Simulation summary

Within RPBE ΔSCF on r2SCAN+rVV10 geometries, a C atom (bonded to O and Mo; one of 5 alike) of intact adsorbed Mo(CO)6 on pristine TiN(100) (coverage 0.86 per nm²) (remark: not checked against measurements; a charge-transfer final state, so the main line may lie higher) is found to have a C 1s core-level shift (work function of the adsorbate-free surface added) with respect to C bound to O and Mo in gaseous molybdenum hexacarbonyl of -4.11 eV.